[SevenNet-l3i5 (machine-learned potential)] ordered Ge0.2Si0.8 (space group C2/m, No. 12), (100) slab, d_slab = 16.9 Å, hydrogen termination: surface formation energy with respect to the bulk and H2 molecules = 0.270 J/m^2